ordered CdS0.25Se0.75 (space group P3m1) by DFT-PBEsol → computed minimum direct energy gap 0.572 eV
CuKPb2S2F2 (space group P-4m2), with the lattice vectors of Pb2AgCuS2F2 by DFT-r2SCAN → computed minimum direct energy gap 2.099 eV
AuKS2 (space group Cmcm), with the lattice vectors of RbAuS2 by DD-r2SCANH → computed minimum direct energy gap 3.062 eV
Zn5MgTe6 (space group P3m1) by mBJ → computed minimum direct energy gap 2.437 eV